First-principles data

DFT (r2SCAN) run on Mo3PtCuN (space group P213) finished: permittivity at 633 nm (ε1) = 0.72, permittivity at 633 nm (ε2) = 43
DFT (r2SCAN) run on ordered CaNi₂Sn₁.₅Ge₀.₅ (space group P-4m2) finished: permittivity at 633 nm (ε1) = -7.1, permittivity at 633 nm (ε2) = 10
DFT (r2SCAN) run on Pd6BeSb2 (space group P-62m) finished: permittivity at 633 nm (ε1) = 0.07, permittivity at 633 nm (ε2) = 17
DFT (r2SCAN) run on BiPtEr (space group F-43m) finished: permittivity at 633 nm (ε1) = 17, permittivity at 633 nm (ε2) = 19
DFT (r2SCAN) run on Cu₅Pd₅La₂ (space group Pmmm) finished: permittivity at 633 nm (ε1) = -3.3, permittivity at 633 nm (ε2) = 24
DFT (r2SCAN) run on Al₂Pd₄TiSc (space group P4/mmm) finished: permittivity at 633 nm (ε1) = -2.3, permittivity at 633 nm (ε2) = 13
DFT (r2SCAN) run on AlPt₆Sc₅ (space group Immm) finished: permittivity at 633 nm (ε1) = -6.9, permittivity at 633 nm (ε2) = 6.1
r2SCAN+rVV10 run on Pt₃Fr₅N₃ (space group P-62m) finished: permittivity at 633 nm (ε1) = 1.2, permittivity at 633 nm (ε2) = 1.9
r2SCAN+rVV10 run on Au₂BaAsSe₄ (space group I222) finished: permittivity at 633 nm (ε1) = 8.0, permittivity at 633 nm (ε2) = 8.5
DFT (r2SCAN) run on Al₃Ni₄Hf (space group P4/mmm) finished: permittivity at 633 nm (ε1) = 2.5, permittivity at 633 nm (ε2) = 11
DFT (r2SCAN) run on Zn₂AuAgCu (space group Cmcm) finished: permittivity at 633 nm (ε1) = -15, permittivity at 633 nm (ε2) = 7.4
DFT (r2SCAN) run on La2Pd3AuSn4 (space group P-4m2) finished: permittivity at 633 nm (ε1) = -5.0, permittivity at 633 nm (ε2) = 16
DFT (r2SCAN) run on Ga₃Ir₄Y₂Ge (space group P-4m2) finished: permittivity at 633 nm (ε1) = -1.3, permittivity at 633 nm (ε2) = 21
DFT (r2SCAN) run on InNbTaC (space group P-3m1) finished: permittivity at 633 nm (ε1) = 9.0, permittivity at 633 nm (ε2) = 16
DFT (r2SCAN) run on Al₅Rh (space group Pmma) finished: permittivity at 633 nm (ε1) = -7.7, permittivity at 633 nm (ε2) = 37
r2SCAN+rVV10 run on Cu₂Bi₂CaO₄Te₂ (space group I4/mmm) finished: permittivity at 633 nm (ε1) = 2.3, permittivity at 633 nm (ε2) = 1.7
DFT (r2SCAN) run on Zn₆Au₂Y (space group P4/mmm) finished: permittivity at 633 nm (ε1) = -12, permittivity at 633 nm (ε2) = 27
DFT (r2SCAN) run on Rh₃Mg₂Ge (space group P-3m1) finished: permittivity at 633 nm (ε1) = 0.00, permittivity at 633 nm (ε2) = 18
DFT (r2SCAN) run on GaCu₃Y₄ (space group R-3m) finished: permittivity at 633 nm (ε1) = -0.20, permittivity at 633 nm (ε2) = 12
DFT (r2SCAN) run on CrAl5 (space group R-3c) finished: permittivity at 633 nm (ε1) = 9.7, permittivity at 633 nm (ε2) = 40
DFT (r2SCAN) run on TlCs₂F₆ (space group Fm-3m) finished: permittivity at 633 nm (ε1) = 4.5, permittivity at 633 nm (ε2) = 0.04
DFT (r2SCAN) run on Sn₄Ni₄Sr₃ (space group Immm) finished: permittivity at 633 nm (ε1) = -2.2, permittivity at 633 nm (ε2) = 11
DFT (r2SCAN) run on ZnPd₂Sc₂ (space group Immm) finished: permittivity at 633 nm (ε1) = -4.0, permittivity at 633 nm (ε2) = 12
DFT (r2SCAN) run on ordered Ba₀.₅Ca₀.₅MgAu₂ (space group R-3m) finished: permittivity at 633 nm (ε1) = -7.5, permittivity at 633 nm (ε2) = 10
DFT (r2SCAN) run on ZnBa (space group Pm-3m) finished: permittivity at 633 nm (ε1) = -2.8, permittivity at 633 nm (ε2) = 13
DFT (r2SCAN) run on LiEu2Ge3 (space group Pnnm) finished: permittivity at 633 nm (ε1) = 8.8, permittivity at 633 nm (ε2) = 12
DFT (r2SCAN) run on Zn₂Ag₅Ca (space group Immm) finished: permittivity at 633 nm (ε1) = -19, permittivity at 633 nm (ε2) = 7.5
DFT (r2SCAN) run on Al₇Au₂Y₃ (space group R-3m) finished: permittivity at 633 nm (ε1) = 0.38, permittivity at 633 nm (ε2) = 28
DFT (r2SCAN) run on MnCo3C (space group Pm-3m) finished: permittivity at 633 nm (ε1) = 11, permittivity at 633 nm (ε2) = 23
r2SCAN+rVV10 run on La6SbSe3S2 (space group C2/m) finished: permittivity at 633 nm (ε1) = 1.3, permittivity at 633 nm (ε2) = 2.7
DFT (r2SCAN) run on BaAuZn3 (space group I4mm) finished: permittivity at 633 nm (ε1) = -11, permittivity at 633 nm (ε2) = 20
DFT (r2SCAN) run on In₂Ag₁₅Ca₂ (space group R-3m) finished: permittivity at 633 nm (ε1) = -18, permittivity at 633 nm (ε2) = 6.4